Simulation summary

scandium orthotantalate (No. 13) (keeping the LuTaO<sub>4</sub> lattice) was studied in PBE, where its calculated band gap equals 3.7 eV. HfTaV<sub>4</sub>N<sub>6</sub> (No. 156) (biaxial ε<sub>∥</sub> = -2.4%, (10-10) plane) was studied in r²SCAN, where its density of states within about 0.4 eV of the Fermi level equals 0.595 states/eV per atom, its energy relative to the unstrained cell equals 10.05 meV/atom and its mean in-plane stress, positive in tension equals -6.579 GPa. Within PBE+D3(BJ), Bi<sub>2</sub>Te<sub>2</sub>Se (No. 166) (biaxial ε<sub>∥</sub> = -2%, (0001) plane) is found to have a volume of 31 Å³/atom. Within LAK, Mo2Ru2CP3 (P3m1) is found to have a density of states within about 0.2 eV of the Fermi level of 0.584 states/eV per atom.